Computed values

With HSE, we obtain for Rh2MnTe4 in Fd-3m a calculated energy band gap of 0.69 eV.
With r²SCAN+rVV10, we obtain for BaEuMgAs2 in Cmc21 an enthalpy of formation of -1.31 eV/atom.
With r²SCAN, we obtain for GaRhTi2 in Cmmm a plasma frequency of 4.46 eV, an rms band velocity at the Fermi level of 4.27 ×10⁵ m/s, a product of electrical resistivity ρ and carrier mean free path λ of 11.3 ×10⁻¹⁶ Ω m², a minimum plasma energy ħω_p of 3.54 eV, a maximum Drude plasma frequency of 5.23 eV and a product of resistivity and electron mean free path along the most favourable axis of 8.28 ×10⁻¹⁶ Ω m².
With r²SCAN, we obtain for Au3Ni4 in I4/mmm a shear modulus μ of 38.1 GPa, a Young's modulus E of 107 GPa, a Poisson's ratio ν of 0.40, a volumetric mass density of 14.4 g/cm3, a bulk modulus of 173 GPa and an elastic anisotropy (universal index) of 2.4.
Calculations on Cd3O6S in P-1 with r²SCAN yield a DOS effective mass md* of the conduction band of 0.35 m₀, a conduction band effective density of states Nc at 300 K of 5.2e+18 cm^-3, an energy separation to the next conduction band of 2.79 eV, an effective mass of holes of 2.9 m₀, a mh* (DOS) of 3.3 m₀ and a valence band effective density of states Nv at 300 K of 1.5e+20 cm^-3.
Calculations on CaIrZnIn in Cmc21 with r²SCAN yield a real part of the dielectric constant at a wavelength of 633 nm of -9.5 and an imaginary part of the dielectric constant at a wavelength of 633 nm of 17.
Calculations on V5Se2S6 in C2/m with r²SCAN yield a total magnetic moment per atom of 0.69 Bohr magnetons per atom.
With r²SCAN, we obtain for GaRuTa6 in Pm-3 a shear modulus μ of 102 GPa, a Young's modulus E of 265 GPa, a Poisson's ratio ν of 0.30, a volumetric mass density of 15.3 g/cm3, a bulk modulus of 219 GPa and an elastic anisotropy (universal index) of 0.49.
Calculations on NpYTl2Cl8 in P2/m with r²SCAN+U yield a minimum Y–Cl interatomic distance of 2.58 Å, a minimum Np–Cl interatomic distance of 2.71 Å and a minimum Tl–Cl interatomic distance of 3.13 Å.
Calculations on ZnSr in Pm-3m with r²SCAN yield a real part of the dielectric constant at a wavelength of 633 nm of -7.4 and an imaginary part of the dielectric constant at a wavelength of 633 nm of 12.
With r²SCAN, we obtain for In2Ba8Si in C2/m (remark: metallic, and in good metals electrons carry most of the heat) a B/G of 1.63, a P-wave velocity VP of 2.50 km/s, a transverse elastic wave velocity vt of 1.45 km/s, a vm of 1.61 km/s, a θ_Debye of 135 K and a theoretical minimum κL of 0.24 W m⁻¹ K⁻¹.
Calculations on C14H16N2S in P-1 with HSE yield a calculated energy band gap of 4.04 eV.